crystal & symmetry & case & theory & result \\
\hline
Y2Sc2Te3Se2S2 & P2/m & - & strained cells' stresses (r2SCAN) & longitudinal modulus, as AMSET was given it 61 GPa \\
CdIn & I41/a & (231) surface & r²SCAN & surface energy 0.41 J/m² \\
HfSnS3 & P21/c & - & r2SCAN+rVV10 & shear modulus 32 GPa; Young's modulus 77 GPa \\
Sc$_4$Rh$_3$Ir & P4/mmm, #123 & - & r²SCAN & bulk modulus 158 GPa \\